Simulation summary

formula  symmetry  system  method  formation energy [eV per atom]  experiment
Ni2Si  Fm-3m  -  r2SCAN  -0.39  Ni2Si (orthorhombic, Pnma): formation enthalpy -34.1 kcal/mol, or -0.493 eV/atom (298 K)
CuPbSrO3  C2/c  -  r2SCAN  -1.63  -
NpSeO5  P2_1/m  freestanding sheet, 1L  r2SCAN+D3(BJ)  -1.96  -
Cs2NiCl5  I4mm  -  r2SCAN  -1.58  -